According to WC, NbMoSe4 [P-6m2] (-3.6% biaxial (0001) strain at constant perpendicular cell length) has a near-Fermi-level density of states (DOS, window half-width ≈ 0.2 eV) of 0.528 states/eV per atom. At the rev-vdW-DF2 level, TaMoS4 [P-6m2] (+0.75% biaxial strain parallel to (0001)) shows a near-Fermi-level density of states (DOS, window half-width ≈ 0.2 eV) of 0.399 states/eV per atom.